At the r²SCAN level, NaAgF<sub>2</sub> [R-3m] shows a D<sub>calc</sub> of 4.687 g/cm³, an average nearest-neighbor distance of 2.098 Å, a cell length a of 3.241 Å, a c-axis length of 19.73 Å and a mean bond length between the Na site and its 6 nearest neighbours of 2.245 Å. According to r²SCAN, La3RhAl3Sn2 [P-62m] has a D<sub>calc</sub> of 6.235 g/cm³, an average nearest-neighbor distance of 2.899 Å, a cell length a of 7.533 Å, a c-axis length of 4.542 Å and a mean bond length between the La site and its 11 nearest neighbours of 3.376 Å. According to r²SCAN, PdPt3Al8 [Pm-3m] has a D<sub>calc</sub> of 7.342 g/cm³, an average nearest-neighbor distance of 2.553 Å, a cell length a of 5.899 Å, an avg. distance from Pd to its 8 NNs of 2.560 Å and an avg. distance from Pt to its 8 NNs of 2.552 Å. According to r²SCAN, Mg<sub>2</sub>NbN<sub>3</sub> [Cmcm] has a D<sub>calc</sub> of 4.148 g/cm³, an average nearest-neighbor distance of 2.008 Å, a cell length a of 10.58 Å, a cell parameter along the b axis of 6.388 Å, a c-axis length of 4.347 Å and an avg. distance from Nb to its 4 NNs of 2.018 Å.